DFT results

DFT-r2SCAN gives a (010) slab of ordered Zr0.5Ti0.5Si2 [P-1, no. 2] (5.0 Å film) a surface energy of 1.57 J/m².

DFT-PBEsol predicts that a (101) slab of CoPt5 [P4/mmm, no. 123] (10.6 Å film) has a surface energy of 2.20 J/m².

DFT-PBEsol gives a (10-10) slab of MgLaCu [P-62m, no. 189] (6.6 Å film) a surface energy of 1.09 J/m².

DFT-PBEsol predicts that a (110) slab of VCrFe2 [F-43m, no. 216] (6.0 Å film) (remark: doubtful) has a surface energy of 3.06 J/m².

r2SCAN+rVV10 predicts that a (11-20) slab of Co6PdNi [P3m1, no. 156] (3.8 Å film) (remark: doubtful: it includes the strain energy of another functional's geometry) has a surface energy of 2.59 J/m².

WC predicts that a (0001) slab of Co2GaGe2 [P-3m1, no. 164] (9.4 Å film) (remark: doubtful: it includes the strain energy of another functional's geometry) has a surface energy of 1.25 J/m².

DFT-r2SCAN gives a (100) slab of LaZnNiGe2 [I-4m2, no. 119] (6.2 Å film) a surface energy of 1.31 J/m².

DFT-HSE06 predicts that a (100) slab of Ag3Zn4Al4 [P-1, no. 2] (9.4 Å film) (remark: doubtful: it includes the strain energy of another functional's geometry) has a surface energy of 1.02 J/m².

DFT-HSE06 gives the (100) surface of Zr3W3N4 [C2] (15.7 Å film) (remark: doubtful: it includes the strain energy of another functional's geometry) a surface energy of 2.08 J/m².

MS-PBEl predicts that a (110) slab of cubic Rb3Bi [Fm-3m, no. 225] (6.3 Å film) (remark: doubtful: it includes the strain energy of another functional's geometry) has a surface energy of 0.13 J/m².

r2SCAN+D3(BJ)-ATM predicts that a (110) slab of Cu2Ge3O8 [C2/m, no. 12] (9.7 Å film) (remark: not the ground state) has a surface energy of 1.30 J/m².

DFT-HSE06 predicts that a (110) slab of ordered PbS0.6Se0.4 [I4/mmm, no. 139] (12.0 Å film) has a surface energy of 0.12 J/m².

DFT-PBEsol gives a (010) slab of ZrNbNiP [P21/m, no. 11] (8.9 Å film) a surface energy of 2.52 J/m².

DFT-PBEsol gives a (10-11) slab of Ta7Rh6 [R-3m, no. 166] (8.8 Å film) a surface energy of 2.94 J/m².

DFT-PBEsol gives a (100) slab of Y4BiTe3 [I4/mmm, no. 139] (9.2 Å film) a surface energy of 0.47 J/m².

PET-MAD-S 1.6 (machine-learned potential) predicts that a (110) slab of Mg5PdAg4 [P4/mmm, no. 123] (9.2 Å film) has a surface energy of 1.01 J/m².